{"compound": "Zn3Rb2Te2Se2", "space_group": "C2", "method": "HSE06 with spin-orbit coupling", "HSE06 valence-band-edge Rashba constant [eV Å]": 0.20, "overall proportion of CBM spin polarization along one axis from HSE06 [%]": 98, "HSE06 lowest direct band gap minus fundamental band gap, both including spin–orbit coupling [eV]": 0.00, "overall proportion of VBM spin polarization along one axis from HSE06 [%]": 96, "valence-band-edge valley splitting calculated with HSE06 [meV]": 0.000}
{"compound": "InK3SbAs", "space_group": "Pmc21", "method": "HSE06 with spin-orbit coupling", "HSE06 valence-band-edge Rashba constant [eV Å]": 0.07, "overall proportion of CBM spin polarization along one axis from HSE06 [%]": 98, "HSE06 lowest direct band gap minus fundamental band gap, both including spin–orbit coupling [eV]": 0.00, "overall proportion of VBM spin polarization along one axis from HSE06 [%]": 63, "valence-band-edge valley splitting calculated with HSE06 [meV]": 0.000}
{"compound": "TlGeIBr2", "space_group": "Cm", "method": "HSE06 with spin-orbit coupling", "HSE06 valence-band-edge Rashba constant [eV Å]": 0.31, "overall proportion of CBM spin polarization along one axis from HSE06 [%]": 54, "HSE06 lowest direct band gap minus fundamental band gap, both including spin–orbit coupling [eV]": 0.04, "overall proportion of VBM spin polarization along one axis from HSE06 [%]": 53, "valence-band-edge valley splitting calculated with HSE06 [meV]": 0.000}